First-principles data

[r2SCAN+D4] monoclinic Na2LaBiS4 in P2/m, #10, +1.5% uniaxial strain along [100] (remark: without LO-TO splitting): highest phonon wavenumber at q = 0 (without LO–TO splitting) = 266 cm^-1
[DFT-PBEsol] tetragonal CsKRb2Li4Te4 in I4mm, #107 (remark: doubtful): hole effective mass mh* harmonically averaged over directions = 0.761 m_e
[DFT (LDA)] cubic TaW2Mo in F-43m, #216: single-crystal elastic constant C44 = 116.1 GPa, ν_VRH = 0.306, vL (polycrystal) = 5.255 km/s, transverse sound velocity vt of the polycrystalline aggregate = 2.779 km/s, elastic Debye temperature θD = 369.9 K
[DFT-PBEsol] tetragonal Ti2W in I4/mmm, #139: lowest optical-branch frequency at the BZ center (negative for an imaginary mode) = 171.8 cm^-1
[r2SCAN+D3(BJ)] MgHg2Te3 in I-4m2: formation enthalpy = -0.45 eV atom⁻¹
[r2SCAN+SOC] tetragonal Pt2AgCu5 in I4/mmm, #139: formation enthalpy = -0.07 eV atom⁻¹
[PET-OMAD-S (machine-learned potential)] rhombohedral Sc5C in R-3m, #166: average volume per atom = 20.6 Å^3/atom
[PET-MAD-S 1.6 (machine-learned potential)] tetragonal Na2HgF5 in P4/mmm, #123 (remark: without LO-TO splitting): highest phonon wavenumber at q = 0 (without LO–TO splitting) = 600 cm^-1